First-principles data

| Crystal | Symmetry | System | Method | Remark | Transverse ordinary magnetoresistance Δρ/ρ$_{0}$ (three-axis mean, B × mean free path = 100 T·nm) [%] | Transverse ordinary magnetoresistance Δρ/ρ$_{0}$ (three-axis mean, B × mean free path = 1000 T·nm) [%] | Three-axis-averaged longitudinal orbital magnetoresistance at Bλ = 100 T·nm [%] | Three-axis-averaged longitudinal orbital magnetoresistance at Bλ = 1000 T·nm [%] |
|---|---|---|---|---|---|---|---|---|
| Cs3Cu8Se6 | C2/m | r2SCAN structure, axes b < c < a | HSE06 + Boltzmann transport with a constant mean free path | not checked against measurements | 2.8 | 65 | 2.5 | 48 |
| AgSbTe$_{2}$ | #166 | relaxed using the r2SCAN functional | PBEsol + Boltzmann transport with a constant mean free path | not checked against measurements; without dispersion, so weakly bound layers or chains may lie too far apart; the lattice has imaginary phonons at 295 K in one or more functionals | 2.9 | 150 | 1.6 | 44 |
| zirconium aluminum carbide (Zr$_{5}$Al$_{3}$C) | #193 | relaxed using the r2SCAN functional | PBEsol + Boltzmann transport with a constant mean free path | not checked against measurements | 4.1 | 75 | 2.7 | 41 |
| hcp Hf | #194 | relaxed using the r2SCAN functional | LAK + Boltzmann transport with a constant mean free path | not checked against measurements | 0.28 | 17 | 0.049 | 1.2 |
| intermetallic Hf$_{2}$Pt$_{3}$ | #139 | relaxed using the r2SCAN functional | LAK + Boltzmann transport with a constant mean free path | not checked against measurements; the lattice has imaginary phonons at 295 K in one or more functionals | 1.1 | 35 | 0.27 | 9.3 |
| mitrofanovite Pt$_{3}$Te$_{4}$ | #166 | relaxed using the r2SCAN functional | HSE06 + Boltzmann transport with a constant mean free path | not checked against measurements; without dispersion, so weakly bound layers or chains may lie too far apart | 1.3 | 45 | 1.3 | 45 |
| beta-Mo$_{2}$N | - | relaxed using the r2SCAN functional | HSE06 + Boltzmann transport with a constant mean free path | not checked against measurements; the lattice has imaginary phonons at 295 K in one or more functionals | 1.4 | 44 | 0.71 | 20 |
| potassium nickel arsenide (K$_{2}$Ni$_{12}$As$_{7}$) | #174 | relaxed using the r2SCAN functional | LAK + Boltzmann transport with a constant mean free path | not checked against measurements | 2.6 | 78 | 1.3 | 27 |
| ZrTe3 | P21/m | r2SCAN structure, axes b < a < c | r²SCAN + Boltzmann transport with a constant mean free path | not checked against measurements; without dispersion, so weakly bound layers or chains may lie too far apart | 2.5 | 52 | 1.1 | 13 |
| BaCuP | P63/mmc | r2SCAN structure | r²SCAN + Boltzmann transport with a constant mean free path | not checked against measurements | 1.4 | 100 | 0.048 | 1.4 |
| rhodium indium lead sulfide (Rh$_{3}$InPbS$_{2}$) | #166 | relaxed using the r2SCAN functional | PBEsol + Boltzmann transport with a constant mean free path | not checked against measurements | 1.5 | 67 | 0.38 | 7.6 |
| intermetallic LaCu$_{2}$ | #191 | relaxed using the r2SCAN functional | PBEsol + Boltzmann transport with a constant mean free path | not checked against measurements | 0.94 | 34 | 0.43 | 11 |
| B2 TiFe | - | relaxed using the r2SCAN functional | LAK + Boltzmann transport with a constant mean free path | not checked against measurements | 0.57 | 43 | 0.032 | 0.57 |
| intermetallic Ni$_{5}$Ga$_{3}$Sn$_{2}$ | #63 | geometry optimized at the r²SCAN level, axis convention a < c < b | HSE06 + Boltzmann transport with a constant mean free path | not checked against measurements | 3.4 | 63 | 2.0 | 25 |
| La$_{3}$Cu$_{4}$P$_{4}$O$_{2}$ | #139 | relaxed using the r2SCAN functional | LAK + Boltzmann transport with a constant mean free path | not checked against measurements | 1.1 | 44 | 0.40 | 6.5 |
| lutetium nickel arsenide (LuNi$_{4}$As$_{2}$) | #136 | relaxed using the r2SCAN functional | r²SCAN with spin–orbit coupling + Boltzmann transport with a constant mean free path | not checked against measurements | 3.7 | 64 | 1.3 | 16 |
| niobium silicide (Nb$_{3}$Si) | #82 | relaxed using the r2SCAN functional | PBEsol + Boltzmann transport with a constant mean free path | not checked against measurements | 4.0 | 84 | 1.6 | 26 |
| Zr9Ni11 | I4/m | r2SCAN structure | r²SCAN + Boltzmann transport with a constant mean free path | not checked against measurements | 4.8 | 120 | 2.5 | 34 |
| intermetallic LuZn$_{12}$ | #139 | relaxed using the r2SCAN functional | LAK + Boltzmann transport with a constant mean free path | not checked against measurements | 3.0 | 74 | 1.9 | 31 |
| LuB2C2 | P4/mbm | r2SCAN structure | r²SCAN + Boltzmann transport with a constant mean free path | not checked against measurements | 0.92 | 20 | 0.30 | 9.3 |
| rhenium cobalt boride (ReCoB) | #62 | r2SCAN cell and atomic positions, with c > a > b | r²SCAN + Boltzmann transport with a constant mean free path | not checked against measurements | 1.6 | 45 | 0.67 | 11 |
| NbPtSi | Pnma | r2SCAN structure, axes b < a < c | PBEsol + Boltzmann transport with a constant mean free path | not checked against measurements | 2.8 | 76 | 1.8 | 34 |
| strontium palladium arsenide (SrPd$_{2}$As$_{2}$) | #139 | relaxed using the r2SCAN functional | PBEsol + Boltzmann transport with a constant mean free path | not checked against measurements | 0.65 | 20 | 0.22 | 8.3 |
| intermetallic TlBi$_{2}$ | #191 | relaxed using the r2SCAN functional | PBEsol + Boltzmann transport with a constant mean free path | not checked against measurements; without dispersion, so weakly bound layers or chains may lie too far apart; the lattice has imaginary phonons at 295 K in one or more functionals | 1.6 | 36 | 0.50 | 7.7 |
| 1T-TiTe2 | P-3m1 | r2SCAN structure | r²SCAN + Boltzmann transport with a constant mean free path | not checked against measurements; without dispersion, so weakly bound layers or chains may lie too far apart; the lattice has imaginary phonons at 295 K in one or more functionals | 1.4 | 50 | 0.53 | 13 |
| yttrium ruthenium silicide (YRu$_{2}$Si$_{2}$) | #139 | relaxed using the r2SCAN functional | r²SCAN + Boltzmann transport with a constant mean free path | not checked against measurements | 0.36 | 16 | 0.14 | 6.4 |
| hexagonal ReB$_{2}$ | - | relaxed using the r2SCAN functional | r²SCAN with spin–orbit coupling + Boltzmann transport with a constant mean free path | not checked against measurements | 0.14 | 7.0 | 0.062 | 3.4 |
| Pb$_{2}$P$_{3}$O$_{10}$ | #8 | r2SCAN cell and atomic positions, with b > a > c | r²SCAN with spin–orbit coupling + Boltzmann transport with a constant mean free path | not checked against measurements | 1.2 | 34 | 0.44 | 14 |
| B2 AgCd | - | relaxed using the r2SCAN functional | r²SCAN with spin–orbit coupling + Boltzmann transport with a constant mean free path | not checked against measurements; the lattice has imaginary phonons at 295 K in one or more functionals | 0.76 | 18 | 0.18 | 6.7 |
| intermetallic Ru$_{2}$NbAl | #225 | relaxed using the r2SCAN functional | r²SCAN + Boltzmann transport with a constant mean free path | not checked against measurements; its Fermi surface is small, so slight doping could change this greatly; it has a gap, or nearly one, in some functional, so may be no metal | 6.3 | 250 | 0.98 | 5.8 |